Calculated properties

Y-site Ge neighboring Y-site Si in cubic Y2O3 (Ia-3) (q = +1, S = 1/2, 6-fold and 6-fold coordinated Y sites with mean O–Y distances of 2.28 and 2.28 Å, approximate C1 symmetry) was studied in PBEsol on HSE06 geometries (remark: this charge is never the stable one), where its spin population summed over all Ge atoms equals 0.44 electrons, its spin population summed over all O atoms equals 0.50 electrons, its spin population summed over all Si atoms equals 0.00 electrons and its spin population summed over all Y atoms equals 0.06 electrons.
the dissociation of Al(CH3)2Cl* into Al(CH3)Cl* and CH3* on the Al/Ir-terminated IrAl(110) surface precovered with 15.6 Ir atoms per nm² (slab cell with a surface area of 1.02 nm²) was studied in harmonic transition-state theory on rev-vdW-DF2 (remark: this method missed its lab check on clean surfaces' barriers; a bond is so stretched that an adsorbate may be little more than its pieces; an adsorbed state may be short-lived; it may split as it lands; may be too fast, as any rise to the separated fragments isn't counted; further bonds break past the saddle), where its log10 of the forward rate constant in s⁻¹ at 200 °C equals 11.0, its log10 of the forward rate constant in s⁻¹ at 300 °C equals 11.5 and its log10 of the forward rate constant in s⁻¹ at 400 °C equals 11.8.
thermal-mode ALD of CoSi2, step 1 CoCl2, step 2 SiH2Cl2, on the CoSi2(110) growth surface with both Co and Si in the terminating layer (doses: 10 Pa for 2 s then 100 Pa for 10 s, with 5 s purges) was studied in a mean-field microkinetic model on rev-vdW-DF2 (worse than guessing on published processes) (remark: this model missed its lab check; growth may be false or begin too cold, as the functionals may put it too far downhill; growth from the precursor alone may be false; some by-products' volatility is assumed; saturation is unsure, as dense layers rebuild the surface; rests on which adsorbates are assumed to crowd each other; the precursor would condense; the film may be impure; the window has gaps; a dose's limit may be the assumed depth at some temperatures; near this end, growth that counts as self-limited may still rise with the dose), where its maximum deposition temperature within the ALD window, scanned from 50 to 400 °C equals 300 °C.
Within binary-encounter-Bethe (BEB) theory on G0W0 levels//ωB97X-D3(BJ), gaseous GeOBr (name: bromooxogermanium) (remark: not checked against measurements) is found to have an electron-impact total ionization cross section (TICS) at 100 eV of 8.58 Å², an electron-impact total ionization cross section (TICS) at 200 eV of 6.66 Å², an electron-impact total ionization cross section (TICS) at 500 eV of 3.84 Å² and an electron-impact total ionization cross section (TICS) at 1000 eV of 2.31 Å².
a single Ni adatom on 3% biaxially tensile-strained Ta(110) was studied in r2SCAN+rVV10 (remark: this method missed its lab check on metal adatoms; the program warned about an electronic state), where its adsorption energy relative to the free atom (negative = bound) equals -4.935 eV.
Within r2SCAN ΔSCF on r2SCAN+rVV10 geometries, a Ta atom (in F5Ta; bonded to 5 F, and to Cl of the surface) of reacted TaF5 (turned into ClF5Ta (with Cl from the slab, on Si)) on Si(100)-(2×1), with one Cl on each dimer atom (coverage 0.85 per nm²) (remark: not checked against measurements; other products may be lower; less sure, as electrons probably drifted into a level that the hole pulls down; less sure for a transition metal in a compound) is found to have a Ta 4f7/2 binding energy shift relative to Ta bonded to 5 F in gas-phase TaF5 of -2.44 eV and a final-state effect on the Ta 4f7/2 core-electron binding energy shift from Ta bonded to 5 F in gaseous TaF5 of -2.01 eV.
gaseous ZnHF (name: fluorohydridozinc) was studied in binary-encounter-Bethe (BEB) theory on G0W0 levels//ωB97X-D3(BJ) (remark: this method missed its lab check), where its total electron-impact ionization cross section at the peak equals 4.69 Å².
An O atom (neighbours Ga at 1.88 Å (which has 4 O), In at 2.08 Å (4 O), In at 2.13 Å (4 O); 2.35 Å from the defect) at an O vacancy (charge 0; the missing O was bonded to 3 In and 1 Ga; nearest metals In at 1.6 Å, In at 2.0 Å, Ga at 2.4 Å, In at 2.4 Å and In at 3.7 Å) in amorphous In-Ga mixed oxide with a molar In-to-Ga ratio of 1:1 was studied in LAK on r2SCAN geometries (remark: such values missed their lab check; a learned potential made the glass), where its electric quadrupole coupling constant C_Q of the O-17 nucleus equals 5.40 MHz and its quadrupolar asymmetry equals 0.22.
Within r2SCAN+rVV10, the reaction P=O + H2 → P(H)-OH of one molecule with one P=O bond in phosphosilicate glass with one P to eight Si (modelled as Si32P4O74) (at one 1.45 Å bond picked for a low product, with the attacked P bonded to 4 O, and the double bond's O to 1 P, at the transition state) (remark: the glass is a bond-switching model; other bonds change too; the highest of 2 saddles; a higher saddle may lie on the way) is found to have a distance between the attacked P and the O of the double bond of 1.55 Å, a P(attacked)–H(attacking, from the molecule) distance of 1.74 Å, an interatomic distance between the reacting molecule's attacking H and the migrating H of 2.61 Å and a d(O–H) between the double bond's O and the transferred H of 1.01 Å.
Within DFT-r2SCAN, a Zn atom (bonded to 4 O; 2.93 Å from the defect) at an O vacancy holding one H (charge +1; as H on metal; the missing O was bonded to 4 In; nearest metals In at 2.1 Å, In at 2.2 Å, In at 2.4 Å, In at 2.7 Å and Zn at 3.0 Å) in amorphous 2:1:3 indium-gallium-zinc oxide (remark: not checked against measurements; a learned potential made the glass; without the cell's charged background, about 0.2 eV higher per unit of positive charge; with the core hole its sign may differ) is found to have an initial-state zinc 1s core-electron binding energy minus its mean value in the film without defects of -0.18 eV and a Zn 1s binding energy shift in the initial-state approximation, relative to the same atom without the defect of 0.02 eV.
Within a mean-field microkinetic model on rev-vdW-DF2 (worse than guessing on published processes), thermal ALD of Mo on Mo(110) from MoCp2Cl2, then O2 (doses: 10 Pa for 2 s then 100 Pa for 10 s, with 5 s purges) (remark: this model missed its lab check; the precursor already loosens a ligand as it lands; the model has no sink for the precursor's carbon, so any that stays limits growth; saturation is unsure, as dense layers rebuild the surface; no growth of Mo, with solid MoO2 favoured; that may be false, as this functional puts deposition too far uphill) is found to have a net Mo GPC at 300 °C of 0.00 atoms/nm² and a net Mo GPC at 400 °C of 0.00 atoms/nm².
A freestanding [001]-oriented nanowire, 0.82 nm in diameter, of HfSi2 (Cmcm) (Hf4Si8 per period, 12 atoms in total) was studied in RPBE on rescaled r2SCAN geometries (remark: not checked against measurements), where its energy ΔE above the bulk crystalline phase (T = 0 K) equals 0.897 eV atom⁻¹ and its excess energy per unit nominal surface area at 0 K equals 1.80 J/m².
An O atom (bonded to 3 Ga; to 2 Ga without the defect; 3.47 Å from the defect) at an O vacancy (charge 0; the missing O was bonded to 3 Ga; nearest metals Ga at 1.4 Å, Ga at 1.7 Å, Ga at 2.0 Å, Ga at 3.3 Å and Ga at 3.7 Å) in amorphous In-Ga-Zn oxide (In:Ga:Zn = 1:4:1) was studied in DFT-r2SCAN (remark: not checked against measurements; a learned potential made the glass; includes a lasting rearrangement of the glass; with the core hole its sign may differ), where its initial-state oxygen 1s core-electron binding energy minus its mean value in the film without defects equals 0.72 eV and its O 1s binding energy shift in the initial-state approximation, relative to the same atom without the defect equals 0.85 eV.
Within ωB97M(2) with measured sublimation enthalpies and rev-vdW-DF2's formation energy of the solid, the reaction Al(CH3CH(CH2)CH3)3(g) + Ru(EtCp)2(g) → RuAl(s) + 3 CH3C(CH2)CH3(g) + 14/3 CH3CCH(g) + 7/6 H2(g) (remark: the same calculation in ωB97M-V missed its lab check) is found to have a ΔH(298 K) of reaction of 9.27 eV.
Within DFT-r2SCAN, diffusion of the pair of substitutional Ag and a vacancy on Si sites along the (114)[1-10] symmetric tilt grain boundary in C11b WSi2 (remark: not checked against measurements; may be too low, as the bulk's cell is small) is found to have a migration barrier in the easiest direction minus the bulk's, plus the segregation energy of -2.95 eV.
The reaction La-O + HCl → La-Cl + H-O of one molecule with one La-O bond in non-crystalline La2Si2O7 (a single bond of length 2.41 Å selected for low TS energy, target La bound to 7 O, departing O bound to 1 Si plus 2 La at 97° and 121° from the bond) was studied in r2SCAN+rVV10 (remark: a learned potential made the glass; other bonds change too; the molecule falls apart with no barrier; the attacked bond doesn't fully break), where its change in zero-point energy on reaction (from the free molecule and the empty glass) equals 0.15 eV.
w-Al0.75Sc0.25N with 6.25% O on the anion sublattice and 2.08% compensating vacancies on the cation sublattice ((0001)-oriented film at +3% epitaxial strain, biaxial, one Al35Sc12N45O3 special quasirandom structure, uniform switching through the hexagonal layered (h-BN-type) phase) was studied in r2SCAN+rVV10, where its P_s along c (ΔP/2) equals 94.3 μC/cm², its mean anion displacement relative to the cations equals 0.896 Å and its Z* of an anion averaged over its travel equals -3.03 e.
Within CCSD(T)//ωB97X-D3(BJ), the bimolecular gas-phase exchange W(CH3)6 + Si2H6 → WH(CH3)5 + CH3SiH2SiH3 (remark: not checked against measurements) is found to have a molar reaction enthalpy Δ_rH at T = 298 K of -38.1 kJ/mol.
Within DFT-r2SCAN, N on O's site next to a vacancy of O in HfSiO4 (I41/amd) (charge +2, Cs symmetry, atom: the defect's N, with 1 Si and 2 Hf as neighbours) is found to have a highest single-atom vibrational wavenumber with all other atoms frozen of 764 cm^-1, an Einstein wavenumber along the intermediate principal axis (all other atoms fixed) of 483 cm^-1 and an Einstein-oscillator wavenumber ν̃_E for one atom vibrating along its axis of smallest force constant in an otherwise rigid lattice of 376 cm^-1.
WSe2 (2H polytype, P63/mmc) containing 6.7×10²⁰ Zr atoms per cm³ on 4.17% of its W lattice sites (bulk layered structure, periodically repeated neutral impurities, r2SCAN+rVV10 lattice of the pure host, spin-orbit coupling not included) was studied in r2SCAN on r2SCAN+rVV10 geometries (remark: the same calculation in HSE06 missed its lab check), where its conductivity effective mass along c for the undoped host with rigid bands at the same hole concentration equals 1.29 m0 and its optical effective mass in the plane normal to c of the pure host with the Fermi level rigidly shifted to give the same hole density equals 0.747 m0.
the gas-phase protolysis Ti(CH3)2Cp2 + HI → Ti(CH3)Cp2I + CH4 was studied in PW6B95-D3(BJ)//ωB97X-D3(BJ) (remark: the same calculation in ωB97M-V missed its lab check on activation energies), where its ΔH_TS (298 K, singlet, step 2 of 2, vs. separated reactants) equals -62.8 kJ/mol.
An In atom (bonded to 5 O at 2.04 to 2.26 Å) in non-crystalline InGaZnO4 formed by cooling at 3 kelvin per picosecond (pristine structure from quench run 6) was studied in DFT-r2SCAN (remark: such values missed their lab check, which had only other elements; a learned potential made the glass), where its ¹¹⁵In nuclear quadrupole coupling constant (C_Q) equals 102 MHz and its quadrupolar asymmetry equals 0.84.
Within DFT-HSE06, Sr on Hf's site next to a vacancy of O in HfO2 (Pca21) (charge +1, spin 1/2, on the O site with 3 Hf at a mean 2.10 Å, about C1 symmetry, nucleus: Sr with 7 O at 2.30 to 2.72 Å, part of the defect, 2.67 Å from the atom with the most spin) (remark: this charge is never the stable one; the electron may be partly the host's own; the isotropic part lacks core polarization) is found to have a ⁸⁷Sr Fermi contact constant a of -1.64 MHz and a b(⁸⁷Sr) (hyperfine convention A∥ = a + 2b) of -1.63 MHz.
Within r2SCAN ΔSCF on r2SCAN+rVV10 geometries, a C atom (in a molecule with no bond to the surface; bonded to 3 H and Ga) of intact adsorbed GaMe on (101) surface of α-cristobalite SiO2 with a single-silanol density of 4.9 nm⁻² (surface concentration Γ = 0.61 nm⁻²) (remark: its lab check passed, but had no case like this; at best metastable, as a reacted form is lower) is found to have an E_B(C 1s) (adsorbate-free surface E_vac = 0, calibrated to one experimental line) of 288.60 eV.